Computed values

HSE06//r2SCAN+rVV10 gives a lone chromium adatom on monolayer MoSe$_2$ (remark: the same calculation in r2SCAN+rVV10 missed its lab check on barriers) an adatom migration barrier for hopping in the most favourable direction of 0.146 eV.
LDA gives w-ZnS:Mg with Mg at 25% of cation sites (stress-free, one quasi-random Zn36Mg12S48 cell) (remark: the same calculation in HSE06 missed its lab check) a calculated bandgap energy (counting any defect levels) of 2.43 eV.